ordered Cd0.2Zn0.8S0.2Te0.8 [Imm2, No. 44]; DFT-r2SCAN; electron effective mass 0.12 m_e
Cs2Na3LiBiAs [Pm, No. 6]; r²SCAN+D3(BJ); electron effective mass 0.14 m_e
Ga2Al2BP5 [R3m, No. 160]; DFT-PBEsol; electron effective mass 0.23 m_e
yttrium indium selenide (YInSe2) [R3m, No. 160]; DFT-PBEsol (remark: doubtful: the gap is so narrow that the bands may be inverted); electron effective mass 0.36 m_e
cesium yttrium lutetium sulfide (Cs2YLuS4) [P-3m1, No. 164]; DFT-PBEsol; electron effective mass 0.47 m_e
Hf2PtS4Se2 [P3m1, No. 156]; rVV10; electron effective mass 0.52 m_e
ordered HfRhAs0.5P0.5 [P-4m2, No. 115]; optB88-vdW; electron effective mass 0.16 m_e
barium strontium sulfide (Ba2SrS3) [Immm, No. 71]; DFT-HSE06 (remark: doubtful); electron effective mass 0.42 m_e